- CoUGe (P63/mmc): r2SCAN density of states N(E) averaged over approximately E_F ± 0.2 eV 0.760 states/eV per atom, spin polarization P close to the Fermi level 47.37 %, maximum local spin moment 1.533 μB
- CrRu2Rh6 (C2/m), +2.4% biaxial strain in the (001) plane, other dimensions held: PBEsol density of states N(E) averaged over approximately E_F ± 0.2 eV 1.183 states/eV per atom, strain-induced change in total energy 31.66 meV atom⁻¹, average in-plane stress (σ_xx + σ_yy)/2 (tensile > 0) 14.80 GPa
- NbTiO4 (I-4m2): EV93 (remark: doubtful: the cells may be in different spin or electronic states, so their differences needn't come from the stated change) density of states N(E) averaged over approximately E_F ± 0.2 eV 0.530 states/eV per atom
- Ba2ScC4 (I4/mmm): BLYP density of states N(E) averaged over approximately E_F ± 0.2 eV 0.697 states/eV per atom
- NbW (Amm2), +1.6% uniaxial strain along [001], other dimensions held: r2SCAN density of states N(E) averaged over approximately E_F ± 0.2 eV 0.657 states/eV per atom, strain-induced change in total energy 3.637 meV atom⁻¹, uniaxial stress σ (positive in tension) 4.816 GPa
- CuPd (Pmmn), on the lattice of PdAg: PBEsol (remark: doubtful: the average over energy may be far from the value at the Fermi level itself, and can even change the other way) density of states N(E) averaged over approximately E_F ± 0.2 eV 0.754 states/eV per atom
- PdRu3Zr2Si2Ge (Amm2): vdW-DF2 (remark: doubtful: the average over energy may be far from the value at the Fermi level itself, and can even change the other way) density of states N(E) averaged over approximately E_F ± 0.2 eV 0.662 states/eV per atom
- Zn2AgLa (Fm-3m): vdW-DF-cx density of states N(E) averaged over approximately E_F ± 0.2 eV 0.385 states/eV per atom, mean carrier speed at the Fermi energy 4.922 10⁵ m/s, elastic tensor component C11 92.86 GPa, elastic tensor component C12 51.11 GPa, elastic tensor component C44 -35.40 GPa